DFT results

Task: estimate the LDA result for orthorhombic TiCoSn (Pnma, #62).
Answer: N(E) within ~0.4 eV of E_F 0.598 states/eV per atom

Task: estimate the LDA result for cubic YRh7 (Fm-3m, #225).
Answer: N(E) within ~0.4 eV of E_F 1.058 states/eV per atom

Q: What does PBEsol give for a Hf atom occupying a Sc lattice site in B1 ScS (1 in every 16 substituted)?
A: The N(E) within ~0.4 eV of E_F is 0.533 states/eV per atom.

Task: estimate the PBEsol result for Mo substituting for Ti (site 3 of 3) in Ti3W3Al2C4 (P3m1) (11.1% Mo).
Answer: N(E) within ~0.4 eV of E_F 0.445 states/eV per atom